[PET-OMat-S (machine-learned potential)] PdRh₂ [I4/mmm], Cu_{Rh} defect, 1 in 18: substitution energy = 0.11 eV
[HSE06] Mo₃Se₄ [R3̄], C_{Se} defect (3-fold site), 1 in 16: substitution energy = 2.79 eV